Calculated properties

Calculations on the recoil ejection of H2O from the surface of bare amorphous HfO₂ plus 5.0 HBr/nm² (outward momentum normal to the surface imparted to the entire H₂O moiety, attached via 1 O–Hf bond with its O lying 3.60 Å beneath the topmost atom, 1.19 nm² simulation cell, 0 K) with RPBE on r2SCAN geometries (remark: not checked against measurements; a learned potential made the glass) yield a neutral H₂O removal energy at frozen geometry of 0.69 eV.